First-principles data

CoGe2 (space group #64), +1% uniaxial strain along [100]
functional: DFT (r2SCAN)
calculated Eg: 0.0 eV
observed: unstrained CoGe2 (phase not stated): band gap = 0 eV (metallic, no gap)

NbSn4S8Se2 (space group #156), +3% shear strain between [11-20] and [0001]
functional: hybrid DFT (HSE06)
calculated Eg: 0.0 eV

ZrPt5Co2 (space group #139), spins alternating (110) planes
functional: hybrid DFT (HSE06)
calculated Eg: 0.0 eV

ZnAlNO (space group #26)
functional: DFT-LDA
calculated Eg: 2.0 eV

Zr4Pt2NiPd (space group P1)
functional: DFT-LDA
calculated Eg: 0.0 eV

HfZn3Ga3 (space group R-3m), -1.5% biaxial strain in the (0001) plane
functional: r²SCAN+SOC
calculated Eg: 0.0 eV

C6H14Cl4CoN2 (space group #14)
functional: rVV10
calculated Eg: 1.2 eV

In5Ga2P6As (space group #160)
functional: hybrid DFT (HSE06)
calculated Eg: 0.9 eV

GaCoF6 (space group #148), at 2.5 GPa
functional: DFT-LDA
calculated Eg: 0.0 eV

YAg2Ga2 (space group #139), on the lattice of YAg2Si2
functional: DFT-LDA
calculated Eg: 0.0 eV

NaLi3ZrSe2S2 (space group #35)
functional: vdW-DF-cx
calculated Eg: 2.9 eV

ZrMo2SiC4 (space group #156), -0.5% biaxial strain in the (11-20) plane
functional: DFT (r2SCAN)
calculated Eg: 0.0 eV

BaPb2Te3 (space group #164), +1% biaxial strain in the (0001) plane
functional: DFT (PBEsol)
calculated Eg: 1.1 eV

La2Sc4P2S (space group #8)
functional: HSE12s
calculated Eg: 0.0 eV

CuIn4 (space group #229)
functional: hybrid DFT (HSE06)
calculated Eg: 0.0 eV

In4GaB2P7 (space group #44)
functional: hybrid DFT (HSE06)
calculated Eg: 1.0 eV

GeC (space group #160)
functional: hybrid DFT (HSE06)
calculated Eg: 2.9 eV

CsCl-type CoSi, no spin
functional: DFT (r2SCAN)
calculated Eg: 0.0 eV

Sr2FeNbO6 (space group #12), -1.2% uniaxial strain along [010]
functional: MS-PBEl
remark: not the ground state
calculated Eg: 0.8 eV
observed: unstrained Sr2FeNbO6 (cubic double perovskite, Fm-3m): band gap = 2.06 eV

Rb2Li4UO6 (space group #164)
functional: MN12-SX
calculated Eg: 4.3 eV

C2N2O6S2 (space group C2/c), at 4.5 GPa
functional: r²SCAN+D3(BJ)
calculated Eg: 4.1 eV

alpha-NiMoO4 (space group C2/m), +1.6% biaxial strain in the (100) plane
functional: B3PW91
calculated Eg: 4.3 eV
observed: unstrained NiMoO4 (C2/m): optical gap = 2.81 eV (powder, UV-Vis diffuse reflectance)

In5GaP6 (space group #156), +2% biaxial strain in the (0001) plane, other dimensions held
functional: DFT (r2SCAN)
calculated Eg: 0.7 eV

Mg3CdSnO6 (space group #160)
functional: DFT (r2SCAN)
calculated Eg: 0.0 eV

Sr2Pd2Ag (space group #15)
functional: HSE12
calculated Eg: 0.0 eV

InAl4N2As3 (space group #160), on the lattice of InGa4N2As3
functional: hybrid DFT (HSE06)
calculated Eg: 0.0 eV

C18H16N2S4 (space group #2)
functional: DD-RSH-CAM
calculated Eg: 2.4 eV

AlGaTe2 (space group P4/nmm)
functional: hybrid DFT (HSE06)
calculated Eg: 0.0 eV

Hf3Si2GeN8 (space group #8), at 10 GPa
functional: GW (G0W0@PBEsol)
calculated Eg: 1.5 eV

W3Mo2Ru3 (space group Pm)
functional: M06-SX
calculated Eg: 0.0 eV

LaNi4Si (space group Cmmm)
functional: AM05
calculated Eg: 0.0 eV

Pt2RuAl4 (space group #160)
functional: hybrid DFT (HSE06)
calculated Eg: 0.0 eV